Calculated properties

## VReFe4 (#216)
SCAN results
remark: doubtful
magnetic moment per atom: 1.39 μB/atom

## BiVCl6 (#148)
TPSS results
magnetic moment per atom: 0.25 μB/atom

## Rb2MnF6 (#186), ferromagnetic
mTASK results
magnetic moment per atom: 0.33 μB/atom

## full-Heusler ZrCo2Ga (Fm-3m), +1% biaxial strain in the (001) plane
LDA results
magnetic moment per atom: 0.18 μB/atom